LAK on r2SCAN geometries run on InGaZnO4 with an amorphous structure, Ga atom (bonded to 5 O; to 6 O without the defect; 2.13 Å from the defect) at an O vacancy (charge +2; the missing O was bonded to 2 In and 1 Ga; nearest metals Ga at 2.1 Å, In at 2.5 Å, In at 2.5 Å, Ga at 2.6 Å and Ga at 3.3 Å) (remark: such values missed their lab check; a learned potential made the glass) finished: ⁷¹Ga quadrupolar coupling constant C_Q = 17.4 MHz
r2SCAN+rVV10 run on amorphous-phase SiO2, one HCl molecule, at one cell's bottleneck, in a ring of 8 Si and 8 O atoms, centred 2.03 Å from the nearest atom of the undisturbed glass, closest contact H to O 1.91 Å, at the transition state (remark: a learned potential made the glass) finished: q_Bader(molecule) = 0.00 e, intramolecular bond distance = 1.287 angstrom, Δr_max of the host atoms = 0.73 angstrom, strain energy of the glass network = 0.85 eV
rev-vdW-DF2 run on dissociation step *CHCCHCHC → *CCHCHC + *CH on the (111) facet of Ir (remark: not checked against measurements) finished: reaction energy E_rxn, non-interacting separate adsorbates = -0.46 eV
rev-vdW-DF2 run on R-stacked bilayer WSe2 halfway between the AbA BcB and AbA CaC stackings, sites lettered from the bottom, anions in capitals, doped by two symmetric gates, carriers at 300 K, atoms held fixed (remark: not checked against measurements) finished: electronic free energy Fel referenced to AbA BcB stacking at a sheet electron density of 3×10¹³ cm⁻² = 16.22 meV per unit cell
ωB97M-V//ωB97X-D3(BJ) run on gaseous BCl2(NHtBu), name: (tert-butylamino)dichloroborane (remark: the ion is at best metastable) finished: rms radius of the added electron's orbital at the anion equilibrium geometry = 2.0 angstrom
HSE06-D3(BJ)//r2SCAN+rVV10 run on (2×1)-reconstructed Si(100) carrying one H on every dimer atom, etch step H(g) → H (on the site's own Si), with the surface's Ge-Si parted (the first reaction of H• near the Si-Si dimer bond of (*Ge)2(*SiH)SiH; Ge in place of two of the site's Si neighbours), 1.18 nm² cell (remark: not checked against measurements) finished: reaction energy referenced to the separated reactants = -1.07 eV
ωB97X-D3(BJ) run on gaseous IrOCl2⁻, triplet, anion of: dichlorooxoiridium finished: E_ZPE = 0.121 eV
RPBE ΔSCF on r2SCAN+rVV10 geometries run on bare Rh(111), surface Rh atom (bonded to H and 9 Rh; level with the adsorbate-free surface's top heavy atom; one of 3 alike) beside reacted HBr (split into Br (on Rh) and H (on Rh)), coverage 1.01 per nm² (remark: other products may be lower) finished: Fermi-referenced Rh 3d5/2 XPS binding energy calibrated to a single measured peak = 306.80 eV, Rh 3d5/2 chemical shift referenced to the substrate's own Rh 3d5/2 line = -0.42 eV
optB88-vdW run on PCl3 on clean C54-TiSi2(001), coverage 0.64 per nm², intact (remark: not checked against measurements; the thin slab distorts; the surface is metastable, as it has a lower form; at best metastable, as a reacted form is lower in r2SCAN+rVV10) finished: energy of adsorption, negative when adsorption is favorable = -1.39 eV
transition-state theory on rev-vdW-DF2//r2SCAN+rVV10 run on Mo (110), bare, reaction C5H9O* → C4H9* + CO* at a full inhibitor layer of pivalic acid (bound by tBuCOOH → C5H9O* + O* + ½ H2; 2.6 per nm²), 1.54 nm² cell (remark: r2SCAN+rVV10 missed its lab check on layers' densities and losses; faster ways of decomposing weren't searched; the product can fall back, so it assumes a further step that takes 1 s; the products may lie far above their lowest places) finished: log10(net TOF / s⁻¹) at 150 °C, without competing reactions = -19.2, log10(net TOF / s⁻¹) at 250 °C, without competing reactions = -15.5, log10(net TOF / s⁻¹) at 350 °C, without competing reactions = -13.0, log10(net TOF / s⁻¹) at 450 °C, without competing reactions = -11.2
ωB97M-V//r2SCAN+rVV10 run on H-terminated Si0.5Ge0.5(100)-(2×1) (one H per dimer atom), reaction Ge-H* + PH3 → Ge-PH2* + H2, 1.22 nm² cell (remark: r2SCAN+rVV10 missed its lab check on barriers; one random arrangement of the alloy) finished: ΔE‡ (from the adsorbed state) = 2.66 eV, transition-state level, with the zero of energy at the separated reactants = 2.36 eV
transition-state theory on optB88-vdW//r2SCAN+rVV10 run on Cu (111), bare, tetrakis(dimethylamido)hafnium adsorbed on a full inhibitor layer of butanethiol (bound by BuSH → C4H9S* + ½ H2; 6.1 per nm²), less one molecule per cell,, 1.48 nm² cell (remark: not checked against measurements; with estimated vibrations) finished: base-10 logarithm of the rate constant for desorption of the intact molecule in s⁻¹ at 150 °C = 9.3, base-10 logarithm of the rate constant for desorption of the intact molecule in s⁻¹ at 250 °C = 11.2, base-10 logarithm of the rate constant for desorption of the intact molecule in s⁻¹ at 350 °C = 12.4
PBEsol ΔSCF on r2SCAN+rVV10 geometries run on hydroxylated monoclinic HfO2(-111) surface (2.3 terminal OH/nm², 2.3 bridging OH/nm²), surface Hf atom (bonded to 6 O, and to N of the adsorbate; 1.8 Å below the adsorbate-free surface's top heavy atom; one of 2 alike) beside the adsorbed product of the step O-H* + Hf(NEtMe)4 → O-Hf(NEtMe)3* + HNEtMe, coverage 0.76 per nm² (remark: its lab check passed, but had no case like this; the product may have lower forms; less sure for a transition metal in a compound) finished: Hf 4f7/2 chemical shift referenced to the substrate's own Hf 4f7/2 line = -0.06 eV
r2SCAN run on m-ZrO2, Cl–H defect pair (Cl_{O}–H_{i}), charge 0, on the O site with 3 Zr at 2.05 to 2.16 Å, atom: O with 4 Zr at 2.05 to 2.29 Å, 4.2 Å from the defect finished: ground-state q_Bader(O) = -1.34 e, Bader charge difference Δq of O (defective minus pristine crystal) = 0.02 e
r2SCAN + Boltzmann transport run on one nitrogen atom per cell adsorbed on CsCl-type IrAl(110), 101 Å² surface cell (remark: this method missed its lab check on pure metals; a wider cell would probably scatter more) finished: diffuse scattering fraction 1 - p (0 for specular scattering) = 0.335, resistivity increase due to surface scattering times film thickness, per surface, for thick films, averaged over the direction of current flow = 14.56 μΩ cm nm, resistivity size-effect coefficient per surface, Δρ × t, thick-film limit, transport along [001] = 6.00 μΩ cm nm, resistivity size-effect coefficient per surface, Δρ × t, thick-film limit, transport along [1-10] = 22.86 μΩ cm nm, diffuse electron scattering cross section per defect = 8.8 Å², ρt (defective) − ρt (clean), scaled to an areal defect density of 1 nm⁻² = 3.82 μΩ cm nm
r2SCAN+rVV10 run on tetragonal (P42/nmc) ZrO2 with N on 3.12% of the anion sites and F on 3.12% of the anion sites, stress-free, Zr32O60N2F2 cell finished: mean net Bader charge of Zr = 2.69 e, mean net Bader charge of O = -1.35 e, mean net Bader charge of N = -1.69 e, mean net Bader charge of F = -0.81 e
optB88-vdW//r2SCAN+rVV10 run on Ru (0001), bare, tetrakis(dimethylamido)hafnium adsorbed on a full inhibitor layer of methoxytrimethylsilane (bound by SiMe3(OMe) → SiC4H11O* + ½ H2; 2.5 per nm²), 1.57 nm² cell (remark: not checked against measurements) finished: adsorption energy for molecular (undissociated) adsorption, negative if favorable = -0.89 eV
transition-state theory on r2SCAN+rVV10 run on clean TiN(100), reaction [C4H9S]* + Mo(PhEt)2 → [C4H9S]Mo(PhEt)* + PhEt (Mo(PhEt)2 = bis(ethylbenzene)molybdenum) at a full inhibitor layer of butanethiol (bound by BuSH → C4H9S* + ½ H2; 5.6 per nm²), less one molecule per cell,, 1.78 nm² cell, gas at 10 Pa (remark: not checked against measurements; from a constrained structure, not a true saddle; its electronic state is in doubt; the reference layer relaxed to a lower form; with estimated vibrations) finished: Arrhenius Ea of the reaction from the adsorbed state at 250 °C = 3.32 eV, log10(A / s⁻¹) for the reaction from the adsorbed state at 250 °C = 12.8, log10 k_fwd (k_fwd in s⁻¹, adsorbed reactant) at 250 °C = -19.2
r2SCAN+rVV10 run on monoclinic (P21/c) HfO2 with Ca on 3.12% of the cation sites and compensating vacancies on 1.56% of the O sites, clamped to the polar phase's (111) plane at 0% biaxial strain, in its own lowest orientation, one quasi-random Hf31CaO63 cell (remark: the monoclinic phase is strongly distorted) finished: average Born effective charge of Ca = 2.57 e, average Born effective charge of Hf = 5.16 e, average Born effective charge of O = -2.58 e
PBE0-D3(BJ)//ωB97X-D3(BJ) run on gas-phase negative ion formation via e⁻ + TaCl3I → TaCl2I + Cl⁻ (remark: not checked against measurements; a ground state's spin is unsure) finished: reaction threshold energy from thermochemistry at 0 K = 0.92 eV
LAK on r2SCAN geometries run on amorphous phase of In-Ga-Zn-O with 2:3:1 cation stoichiometry, O atom (bonded to 2 Ga and 1 Zn; 3.98 Å from the defect) at interstitial H (charge +1; as a hydroxyl; nearest metals Ga at 2.6 Å, Zn at 2.6 Å, Ga at 2.6 Å, Ga at 2.9 Å and Ga at 3.3 Å) (remark: such values missed their lab check; a learned potential made the glass) finished: ¹⁷O quadrupole coupling constant (C_Q) = -4.05 MHz
ωB97M-V//PBE0-D3(BJ) run on gas-phase reaction BHBr2 → BBr + HBr (remark: not checked against measurements) finished: reaction enthalpy ΔrH at T = 298 K = 338.3 kJ mol⁻¹
r2SCAN-D4//ωB97X-D3(BJ) run on gaseous BBr3, name: boron tribromide (remark: this method's mean absolute error is over its lab check's limit) finished: vertical IE = 10.01 eV
ωB97M-V/C-PCM//B3LYP-D4 run on aqueous Sc-O scission with F⁻ as the etching species (Sc(OH)F(H2O)-OSc(OH)2(H2O) cluster for Sc2O3), 3 further explicit waters, etchant at 1 mol/L, an alternative to the lowest path found, a path on which the metal first binds the new group (remark: this method missed its lab check; the metal has fewer neighbors than in many solids, so may react far more easily than its film; the metal may hold too few waters; ωB97M-V's barriers on metals are below measured ones; forms with a further bridge, which can be much lower, were left out) finished: effective activation Gibbs energy at 25 °C (maximum rise above the lowest preceding minimum, reactants included) = 53.4 kJ mol⁻¹